First-principles data

## monoclinic Cd2 Cs2 O1 Se2(010) surface (space group C2/m, #12), 10.8 Å slab
HISS+SOC results
remark: doubtful: it includes the strain energy of another functional's geometry
surface energy: 0.4 J m⁻²

## monoclinic Ca1 O6 Sr5(010) surface (space group C2/m, #12), 10.8 Å slab
hybrid DFT (HSE06) results
surface energy: 1.2 J m⁻²

## Sc5GeTe4 (space group I4/m), (100) surface, 18.2 Å film
DFT-PBEsol results
surface energy: 0.8 J m⁻²

## orthorhombic Br3 Cd1 Tl1(001) surface (space group Pnma, #62), 15.2 Å slab
r2SCAN+SOC results
remark: doubtful: it includes the strain energy of another functional's geometry
surface energy: 0.1 J m⁻²

## 2H-Au(11-20) surface, 7.2 Å slab
DFT (LDA) results
remark: doubtful: it includes the strain energy of another functional's geometry
surface energy: 1.7 J m⁻²
measured: Au (Fm-3m): mean surface energy 1.37 J/m²

## CaZrP (space group P4/nmm), (100) surface, 18.5 Å film
hybrid DFT (HSE06) results
remark: doubtful: it includes the strain energy of another functional's geometry
surface energy: 1.2 J m⁻²

## orthorhombic Cr1 O3 Sc1(001) surface (space group Pnma, #62), 10.0 Å slab
PET-OMat-S+D3(BJ) (machine-learned potential) results
remark: not the ground state
surface energy: 2.0 J m⁻²

## tetragonal As1 Ti1 V1(100) surface (space group P4/nmm, #129), 8.9 Å slab
DFT (r2SCAN) results
surface energy: 2.1 J m⁻²

## tetragonal Al1 Rh2 Ta1(100) surface (space group I4/mmm, #139), 10.1 Å slab
DFT (LDA) results
remark: doubtful: it includes the strain energy of another functional's geometry
surface energy: 2.7 J m⁻²

## orthorhombic Ir1 V5(100) surface (space group Cmmm, #65), 8.5 Å slab
DFT (r2SCAN) results
surface energy: 2.9 J m⁻²

## tetragonal Co2 Pt1 Si2(100) surface (space group P4/mbm, #127), 16.5 Å slab
DFT (r2SCAN) results
remark: doubtful: a missing or small moment may come from starting with too little spin, or none
surface energy: 2.1 J m⁻²

## orthorhombic Ge1 Rh1 Te1(001) surface (space group Pbca, #61), 11.5 Å slab
DFT-PBEsol results
surface energy: 0.9 J m⁻²

## rhombohedral Ge1 Se1 Sn1 Te1(11-20) surface (space group R3m, #160), 8.4 Å slab
DFT-PBEsol results
surface energy: 0.3 J m⁻²

## La5NS4 (space group I4/mmm), (110) surface, 5.7 Å film
r2SCAN+rVV10 results
surface energy: 0.8 J m⁻²

## tetragonal Mg1 Sb1 Zr1(001) surface (space group I4/mmm, #139), 14.7 Å slab
DFT-PBEsol results
surface energy: 0.6 J m⁻²

## hexagonal B6 Hf1 Sc2(10-10) surface (space group P6/mmm, #191), 4.7 Å slab
hybrid DFT (HSE06) results
remark: doubtful: it includes the strain energy of another functional's geometry
surface energy: 3.2 J m⁻²

## tetragonal Ga5 Mn2(100) surface (space group P4/mbm, #127), 8.7 Å slab
hybrid DFT (HSE06) results
remark: doubtful: it includes the strain energy of another functional's geometry
surface energy: 0.8 J m⁻²

## CaIr2B2 (space group Fddd), (010) surface, 6.9 Å film
vdW-DF-cx results
remark: doubtful: it includes the strain energy of another functional's geometry
surface energy: 2.3 J m⁻²

## tetragonal Ag4 Ti1(100) surface (space group I4/m, #87), 16.1 Å slab
DFT-PBEsol results
surface energy: 1.8 J m⁻²

## monoclinic Ca1 F6 Mn1(010) surface (space group C2/m, #12), 8.6 Å slab
hybrid DFT (HSE06) results
surface energy: 0.6 J m⁻²

## orthorhombic Al2 As3 Ga1(100) surface (space group Pmn21, #31), 8.0 Å slab
r2SCAN+SOC results
remark: doubtful: it includes the strain energy of another functional's geometry
surface energy: 0.8 J m⁻²

## Ti5In (space group P-62m), (10-10) surface, 8.7 Å film
hybrid DFT (HSE06) results
remark: doubtful: it includes the strain energy of another functional's geometry
surface energy: 2.3 J m⁻²

## orthorhombic Pb4 Sn1 Te5(100) surface (space group Immm, #71), 9.1 Å slab
SevenNet-l3i5 (machine-learned potential) results
surface energy: 0.2 J m⁻²

## monoclinic C6 Ta1 V5(010) surface (space group C2/m, #12), 13.3 Å slab
DFT-PBEsol results
surface energy: 3.4 J m⁻²